{"formula": "orthorhombic Cd3MgSeTe3", "sg": "Pmm2, No. 25", "xc": "r2SCAN", "calculated smallest direct gap [eV]": 1.373}
{"formula": "Y6SnGeC2", "sg": "Fm-3m", "xc": "PBEsol", "atomic volume [Å^3/atom]": 22.1}
{"formula": "hexagonal BrF2Rb", "sg": "P63/mmc, No. 194", "case": "under biaxial strain of -2% in the (0001) plane", "xc": "r2SCAN", "atomic volume [Å^3/atom]": 26.6}
{"formula": "Mg3Nd", "sg": "Fm-3m", "measured": "a = 7.4 Å (β1, fcc, precipitate in Mg alloy)", "xc": "PBEsol", "lattice parameter along the a axis [Å]": 7.374, "density ρ [g/cm³]": 3.598, "⟨dNN⟩ [Å]": 3.193}
{"formula": "3R-NbSe2", "case": "uniaxial strain ε = -1.5% along [11-20]", "measured": "unstrained NbSe2 (trigonal prismatic polymorph): band gap 0 eV (a metal, no gap)", "xc": "rVV10", "calculated bandgap energy [eV]": 0.00}
{"formula": "monoclinic Cu2Ga2SSe2Te", "sg": "C2, No. 5", "xc": "LDA", "calculated bandgap energy [eV]": 0.36}
{"formula": "cubic FeNi7", "sg": "Fm-3m, No. 225", "xc": "LAK", "remark": "doubtful: it includes the strain energy of another functional's geometry", "formation enthalpy [eV atom⁻¹]": -0.03}
{"formula": "orthorhombic LaPd", "sg": "Cmcm, No. 63", "xc": "r2SCAN+SOC", "atomic volume [Å^3/atom]": 25.6}
{"formula": "tetragonal BaK2O4Pt", "sg": "I-4m2, No. 119", "xc": "PBEsol", "C33 [GPa]": 74.84, "C44 [GPa]": 13.78, "νH": 0.304, "longitudinal acoustic velocity (polycrystalline average) [km s⁻¹]": 4.080, "polycrystalline transverse sound velocity [km s⁻¹]": 2.166, "ΘD (elastic) [K]": 280.4}
{"formula": "rhombohedral Ba6MgO8Zn", "sg": "R32, No. 155", "xc": "PBEsol", "calculated bandgap energy [eV]": 2.05}
{"formula": "NiAs-type STi", "case": "applied [11-20]–[1-100] shear of +4.5%", "xc": "HSE06", "remark": "without LO-TO splitting", "highest Γ-point phonon frequency [cm-1]": 355}
{"formula": "orthorhombic GaMg2N4P", "sg": "Pmn21, No. 31", "case": "under biaxial strain of +0.8% in the (001) plane", "xc": "PBEsol", "atomic volume [Å^3/atom]": 11.1}